Simulation summary

When 4-layer GaSe in the AbbA-BaaB-AccA-CaaC stacking order (registry given bottom first, anions in caps) is calculated with r2SCAN+rVV10 (remark: not checked against measurements), the layer-resolved CBM weight (layer 1, numbered bottom to top) is 20 %, the layer-resolved CBM weight (layer 2, numbered bottom to top) is 32 %, the layer-resolved CBM weight (layer 3, numbered bottom to top) is 30 % and the layer-resolved CBM weight (layer 4, numbered bottom to top) is 18 %.